Calculated properties

RbMnTe2 (space group I-4m2) | PBEsol+DMFT | largest long-lived d-shell local moment in the paramagnetic state 3.779 μ_B | largest instantaneous d-shell magnetic moment 3.919 μ_B
Ni3Se2 (space group Cmcm) | PBEsol+DMFT | largest long-lived d-shell local moment in the paramagnetic state 0.184 μ_B | largest instantaneous d-shell magnetic moment 1.027 μ_B | ratio of the quasiparticle effective mass to the band mass 1.629
FeMnPt4Ni4 (space group P4mm) | PBEsol+DMFT (remark: not the ground state) | largest long-lived d-shell local moment in the paramagnetic state 3.871 μ_B | largest instantaneous d-shell magnetic moment 3.988 μ_B
Ba3NbFe2S9 (space group P-3m1) | PBEsol+DMFT | largest long-lived d-shell local moment in the paramagnetic state 2.871 μ_B | largest instantaneous d-shell magnetic moment 3.060 μ_B
BaRuPF (space group P4/nmm) | PBEsol+DMFT | largest long-lived d-shell local moment in the paramagnetic state 0.084 μ_B | largest instantaneous d-shell magnetic moment 1.422 μ_B | ratio of the quasiparticle effective mass to the band mass 1.102
CuPtI6 (space group C2/m) | PBEsol+DMFT | largest long-lived d-shell local moment in the paramagnetic state 0.008 μ_B | largest instantaneous d-shell magnetic moment 0.160 μ_B | ratio of the quasiparticle effective mass to the band mass 1.000
Na2CuSbS4 (space group Pmm2) | PBEsol+DMFT | largest long-lived d-shell local moment in the paramagnetic state 0.064 μ_B | largest instantaneous d-shell magnetic moment 0.396 μ_B | ratio of the quasiparticle effective mass to the band mass 1.018
FeCo2Ir2ZnGa2 (space group Imma) | PBEsol+DMFT | largest long-lived d-shell local moment in the paramagnetic state 2.707 μ_B | largest instantaneous d-shell magnetic moment 2.888 μ_B
TiRuFe2 (space group P4/mmm) | PBEsol+DMFT (remark: not the ground state) | largest long-lived d-shell local moment in the paramagnetic state 1.460 μ_B | largest instantaneous d-shell magnetic moment 2.197 μ_B | ratio of the quasiparticle effective mass to the band mass 2.914
Fe5Ni6Al (space group Immm) | PBEsol+DMFT | largest long-lived d-shell local moment in the paramagnetic state 2.153 μ_B | largest instantaneous d-shell magnetic moment 2.538 μ_B
Mn6GaGe (space group P4/mmm), +2% biaxial strain in the (100) plane | PBEsol+DMFT | largest long-lived d-shell local moment in the paramagnetic state 2.987 μ_B | largest instantaneous d-shell magnetic moment 3.301 μ_B
L12 PtNi3 | PBEsol+DMFT | largest long-lived d-shell local moment in the paramagnetic state 0.329 μ_B | largest instantaneous d-shell magnetic moment 1.057 μ_B | ratio of the quasiparticle effective mass to the band mass 2.014
Nd2MnIr4As3 (space group P-4m2) | PBEsol+DMFT | largest long-lived d-shell local moment in the paramagnetic state 2.974 μ_B | largest instantaneous d-shell magnetic moment 3.261 μ_B
BaRhWO6 (space group P312) | PBEsol+DMFT | largest long-lived d-shell local moment in the paramagnetic state 0.791 μ_B | largest instantaneous d-shell magnetic moment 1.402 μ_B
CrIr7 (space group Fm-3m) | PBEsol+DMFT | largest long-lived d-shell local moment in the paramagnetic state 1.286 μ_B | largest instantaneous d-shell magnetic moment 2.419 μ_B | ratio of the quasiparticle effective mass to the band mass 1.551
rutile VO2 (space group P42/mnm) | PBEsol+DMFT | largest long-lived d-shell local moment in the paramagnetic state 0.613 μ_B | largest instantaneous d-shell magnetic moment 1.570 μ_B | ratio of the quasiparticle effective mass to the band mass 1.941